TlRuF₆ (R3̄m, No. 166)
functional: r2SCAN
magnetisation μ0M in r2SCAN: 0.00 T